C₁₁H₉ClN₂O₂ (space group P1̄)
functional: r2SCAN+rVV10
distance between the nearest hydrogen and nitrogen atoms: 1.02 Å
distance between the nearest hydrogen and oxygen atoms: 1.03 Å
distance between the nearest carbon and hydrogen atoms: 1.08 Å
distance between the nearest carbon and nitrogen atoms: 1.16 Å
distance between the nearest carbon and oxygen atoms: 1.25 Å
distance between nearest carbon atoms: 1.38 Å

Mg₂In₃VS₈ (space group R3̄m)
functional: r²SCAN
distance between the nearest magnesium and sulfur atoms: 2.44 Å
distance between the nearest vanadium and sulfur atoms: 2.49 Å
distance between the nearest indium and sulfur atoms: 2.59 Å

CsNa₂NpI₈ (space group P2/m)
functional: r2SCAN+U
distance between the nearest neptunium and iodine atoms: 3.00 Å
distance between the nearest sodium and iodine atoms: 3.22 Å
distance between the nearest cesium and iodine atoms: 3.83 Å

Rb2Au2ThSe4 (space group C2/m)
functional: r2SCAN+rVV10
distance between the nearest gold and selenium atoms: 2.59 Å
distance between the nearest thorium and selenium atoms: 2.94 Å
distance between the nearest rubidium and selenium atoms: 3.39 Å